{"formula": "ordered Sr0.2Ca0.8O", "sg": "C2/m", "case": "+1.6% biaxial strain parallel to (001), zero out-of-plane strain", "xc": "DFT (PBEsol)", "minimum optical phonon frequency ω_min at the Γ point (imaginary modes negative) [cm-1]": 125.2, "mean electronic dielectric constant ε_∞": 3.853, "n_avg (long-wavelength limit, mean over directions)": 1.963}
{"formula": "Al2GaScN4", "sg": "Pmm2", "case": "+4.5% biaxial strain parallel to (001), zero out-of-plane strain", "xc": "DFT-LDA", "calculated minimum vertical band gap [eV]": 2.637}
{"formula": "AlSc3Si2", "sg": "Immm", "case": "+1.12% shear, axes [100] and [010]", "xc": "optPBE-vdW", "mean density of states in a window of roughly ±0.2 eV centred on E_F [states/eV per atom]": 0.612, "E_strained − E_unstrained [meV per atom]": 0.720, "shear component of the stress tensor [GPa]": 1.083}
{"formula": "NbMoN", "sg": "P4/nmm", "case": "+1% biaxial strain in the (001) plane", "xc": "r2SCAN meta-GGA", "remark": "without LO-TO splitting", "highest phonon wavenumber at q = 0 (without LO–TO splitting) [cm-1]": 588}